DFT results

Within r²SCAN+SOC, tetragonal PdHf3 (P4/mmm) is found to have a density of states within about 0.4 eV of the Fermi energy of 0.939 states/eV per atom. Within MS-B86bl, hexagonal Sc3LuN4 (P-6m2) is found to have a mh* (harmonic average over directions) of 0.352 m_e. Within WC, half-Heusler TiPtGe (F-43m) (-3% biaxial strain in the (110) plane) is found to have a computed minimum direct energy gap of 1.626 eV. Within AM05, WMoSiN (Pmm2) (remark: doubtful: it includes the strain energy of another functional's geometry) is found to have a ΔEf of -0.19 eV per atom. Within DFT-PBEsol, tetragonal PtPd5 (P4/mmm) (constrained to the Pd5Ni lattice) (remark: without LO-TO splitting) is found to have a maximum zone-center phonon frequency (no LO-TO splitting) of 253 1/cm. BaPtZn (P-6m2) was studied in PET-MAD-S 1.6 (machine-learned potential), where its bulk modulus B0 equals 56 GPa. Within DD-RSH-CAM, orthorhombic YLaSe3 (Pnma) is found to have a computed minimum direct energy gap of 3.227 eV. CsMg4PAs2 (P4/mmm) (+1% biaxial strain in the (100) plane) was studied in DFT (LDA), where its frequency of the lowest Γ-point optical mode (negative values denote imaginary frequencies) equals 41.22 1/cm.